HSE06 predicts that U$_2$Ru$_2$Sn (space group P4/mbm, no. 127) (remark: doubtful: it includes the strain energy of another functional's geometry) has a formation enthalpy of -0.40 eV atom⁻¹.
LDA gives WPt$_3$CuAg (space group I4/mmm, no. 139) (remark: doubtful: it includes the strain energy of another functional's geometry) a formation enthalpy of -0.13 eV atom⁻¹.
LAK predicts that Ba$_5$Bi$_2$O$_2$ (space group C2/m, no. 12) (remark: doubtful: it includes the strain energy of another functional's geometry) has a formation enthalpy of -1.77 eV atom⁻¹.
HSE06 predicts that CoCrAs$_2$ (space group Pmn2$_1$, no. 31) (remark: doubtful: it includes the strain energy of another functional's geometry) has a formation enthalpy of -0.23 eV atom⁻¹.